monoclinic AlGaCu$_2$O$_4$ (No. 12); PBE; lattice constant a 11.61 Å; unit cell dimension b 2.948 Å; c lattice constant 5.126 Å; density 5.505 g cm⁻³; avg. NN distance r$_{NN}$ 1.900 Å; angle β between the conventional lattice vectors a and c 98.44 deg
rhombohedral Ni$_2$LaSi (No. 166), (11$\bar{2}$0) slab, 4.0 Å film; PBE; electronic density of states near the Fermi level (within about 0.2 eV) 0.958 states/eV per atom
tetragonal ordered Hf$_{0.5}$Ti$_{0.5}$O$_2$ (No. 119); SevenNet-0+D3(BJ) (machine-learned potential); mean atomic volume 12.8 Å³ per atom
hexagonal MoHfN$_2$ (No. 187), Mn at the Mo position, 1 in 9; MACE-MPA-0 (machine-learned potential); substitution energy -0.66 eV
HfSiC2 (R3m), (11-20) surface, 9.8 Å film; HSE06@PBE; ionisation energy 4.14 eV
InGaSeTe (R3m), sheet, 3 layers; PBE+D3(BJ) (remark: doubtful); ionisation energy 4.73 eV
monoclinic SnHfC$_2$ (No. 8); SCAN (remark: doubtful: it includes the strain energy of another functional's geometry); ΔE$_{mix}$ vs. P63mc SnC and P63mc HfC 210.7 meV per atom
HgGeSb2 (R3m); r2SCAN; electronic density of states near the Fermi level (within about 0.2 eV) 0.295 states/eV per atom; mean magnitude of the group velocity on the Fermi surface 5.081 10⁵ m/s